Computed values

## α-cristobalite SiO2(101) with 4.9 single silanols per nm², C atom (in C5H7HfO2; bonded to H, 2 C and Hf; one of 5 alike) of the adsorbed product of the step O-Hf(C5H5)(NMe2)(OH)* + H2O → O-Hf(C5H5)(OH)2* + HNMe2 (earlier: HfCp(NMe2)3 binds at O-H and loses NMe2 as HNMe2, then H2O replaces the grafted group's NMe2 with OH, releasing HNMe2), coverage 0.61 per nm²
PBEsol ΔSCF on r2SCAN+rVV10 geometries results
remark: its lab check passed, but had no case like this; the product may have lower forms
core-level C 1s binding energy (from the vacuum level of the adsorbate-free surface, calibrated to one measured line): 290.54 eV

## Ru(0001) surface with a 1/4 ML p(2×2) oxygen adlayer in hcp hollow sites, C atom (bonded to H, N and C; one of 2 alike) of intact adsorbed pyridine, coverage 0.99 × 10¹⁴ cm⁻²
RPBE ΔSCF on r2SCAN+rVV10 geometries results
remark: its lab check passed, but had no case like this
core-level C 1s binding energy (from the Fermi level, calibrated to one measured line): 284.92 eV

## a-Si₃N₄ with 4.3 NH₂/nm² and 4.3 NH/nm², C atom (bonded to 3 H and C) of intact adsorbed BuNH2, coverage 0.86 × 10¹⁴ cm⁻²
HSE06 ΔSCF on r2SCAN+rVV10 geometries results
remark: its lab check passed, but had no case like this; one small patch, and a learned potential made the glass; the surface is metastable, as it has a lower form; a bond of the surface opens
core-level C 1s binding energy (from the vacuum level of the adsorbate-free surface, calibrated to one measured line): 290.11 eV

## (1̄11)-oriented monoclinic HfO₂ after surface hydroxylation (2.3 × 10¹⁴ terminal and 2.3 × 10¹⁴ bridging OH groups/cm²), C atom (bonded to 3 H and C) of intact adsorbed butanal, coverage 0.76 × 10¹⁴ cm⁻²
PBEsol ΔSCF on r2SCAN+rVV10 geometries results
remark: its lab check passed, but had no case like this; a bond of the surface opens
core-level C 1s binding energy (from the vacuum level of the adsorbate-free surface, calibrated to one measured line): 289.75 eV

## bare Mo(110), C atom (bonded to 2 C and N, and to Mo of the surface) of intact adsorbed aniline, coverage 0.89 per nm²
PBEsol ΔSCF on r2SCAN+rVV10 geometries results
remark: its lab check passed, but had no case like this
core-level C 1s binding energy (from the Fermi level, calibrated to one measured line): 285.93 eV

## OH-terminated amorphous Al₂O₃ (7.2 OH nm⁻²), C atom (in C3H7Cl2Si; bonded to 2 H and 2 C) of reacted Si(nPr)Cl3 (split into C3H7Cl2Si (on O) and Cl (with no bond to the surface)), coverage 0.90 × 10¹⁴ cm⁻²
HSE06 ΔSCF on r2SCAN+rVV10 geometries results
remark: its lab check passed, but had no case like this; one small patch, and a learned potential made the glass; the surface is metastable, as it has a lower form; other products may be lower
core-level C 1s binding energy (from the vacuum level of the adsorbate-free surface, calibrated to one measured line): 290.09 eV

## Si(111), with one H on each top Si atom, C atom (in C5H9O2; bonded to H and 2 C) of reacted acetylacetone (enol) (turned into C5H9O2 (with H from the slab, on Si)), coverage 0.87 per nm²
HSE06 ΔSCF on r2SCAN+rVV10 geometries results
remark: other products may be lower
core-level C 1s binding energy (from the vacuum level of the adsorbate-free surface, calibrated to one measured line): 288.55 eV